r2SCAN-D4//ωB97X-D3(BJ) predicts that the post-reaction complex of the ligand exchange Zr(CH3)Cl3 + Al(CH3)3 → Zr(CH3)2Cl2 + Al(CH3)2Cl in the gas phase (spin multiplicity 1) (remark: not checked against measurements) has an enthalpy at 298 K relative to the separated reactants of -59.1 kJ/mol.
PBE0-D3(BJ)//ωB97X-D3(BJ) gives the reactant complex of the gas-phase protolysis TaF4I + HI → TaF3I2 + HF (singlet) (remark: not checked against measurements) an enthalpy at 298 K relative to the separated reactants of -19.5 kJ/mol.
PW6B95-D3(BJ)//ωB97X-D3(BJ) predicts that an intermediate of the gas-phase ligand exchange MgCp2 + AlCl3 → MgCpCl + AlCpCl2 (2S+1 = 1, both reactant-side and product-side bonds present) (remark: not checked against measurements) has an enthalpy at 298 K relative to the separated reactants of -125.2 kJ/mol.
r2SCAN-D4//ωB97X-D3(BJ) gives the reactant complex of the gas-phase abstraction Ga(CH3)3 + O → Ga(CH2)(CH3)2 + OH (triplet) (remark: not checked against measurements) an enthalpy at 298 K relative to the separated reactants of -153.6 kJ/mol.
PBE0-D3(BJ)//ωB97X-D3(BJ) gives the reactant complex of the gas-phase ligand exchange WH2(O)Cl2 + BH3 → WH3(O)Cl + BH2Cl (singlet) (remark: not checked against measurements) an enthalpy at 298 K relative to the separated reactants of -104.1 kJ/mol.
r2SCAN-D4//ωB97X-D3(BJ) gives a gas-phase ligand-exchange intermediate (reactants IrH3F3 + SiH4, products IrH4F2 + SiH3F) (quartet, whose only reacting bonds are the old Ir-F and the new Si-F) (remark: not checked against measurements; a species has a lower, rearranged form; strong spin-orbit coupling is left out; a species is a high-lying quartet, not what would really form) an enthalpy at 298 K relative to the separated reactants of -32.7 kJ/mol.
ωB97M-V//ωB97X-D3(BJ) gives the reactant complex of the gas-phase ligand exchange InH(CH3)2 + AlH3 → InH2(CH3) + AlH2(CH3) (singlet) (remark: not checked against measurements) an enthalpy at 298 K relative to the separated reactants of -116.6 kJ/mol.
PBE0-D3(BJ)//ωB97X-D3(BJ) gives the pre-reaction complex of the gas-phase ligand exchange In(CH3)2F + Al(CH3)3 → In(CH3)3 + Al(CH3)2F (spin multiplicity 1) (remark: not checked against measurements) an enthalpy at 298 K relative to the separated reactants of -41.4 kJ/mol.
PBE0-D3(BJ)//ωB97X-D3(BJ) gives the reactant complex (RC) of the protolysis SiF4(g) + (CH3)3CNH2(g) → SiF3NHC(CH3)3(g) + HF(g) (spin multiplicity 1) (remark: not checked against measurements) an enthalpy at 298 K relative to the separated reactants of -42.8 kJ/mol.